{"compound": "In6Ag3Sr2", "space_group": "P-62m, No. 189", "method": "r²SCAN", "volume per atom [Å³/atom]": 26.3}